Computed values

formula, space group, functional, spectral reflectance R(λ) at 450 nm [%], spectral reflectance R(λ) at 550 nm [%], spectral reflectance R(λ) at 633 nm [%], spectral reflectance R(λ) at 650 nm [%]
La2Y, R-3m, r2SCAN meta-GGA, 66, 70, 68, 68
tetragonal MgV4Ru5, P4/mmm, r2SCAN meta-GGA, 64, 63, 62, 62